Computed values

formula & space group & case & theory & remark & result \\
\hline
Ru2Al3 & I4/mmm & Br migration by the interstitial mechanism, in the fastest direction, within the (001) plane, under 1 bar of Br2, as if the solution stayed dilute and no compound formed & RPBE + harmonic transition-state theory on rescaled r²SCAN geometries and vibrations & not checked against measurements; the small cell strains the interstitial, raising its energy; the small cell strains the saddle, raising its energy; reaching this path from the most stable site may cost more & log₁₀[Φ/(atoms m⁻¹ s⁻¹)] at 100 °C -92.9; log₁₀[Φ/(atoms m⁻¹ s⁻¹)] at 400 °C -43.8; log₁₀[Φ/(atoms m⁻¹ s⁻¹)] at 800 °C -21.0 \\
W & Im-3m & adsorbed atomic O on the (110) surface, unreconstructed, with the step along [1-11], on the vicinal (5 4 -1) surface with terraces 11.6 Å wide, one O per 8.2 Å of step, with O at the step, bonded to 1 W of the terrace and 2 W of the step's foot & PBEsol & - & Δz above the unrelaxed step-edge atoms -0.95 angstrom; lateral offset from the unrelaxed step edge toward the lower terrace 2.31 angstrom; closest O-W contact 2.04 angstrom \\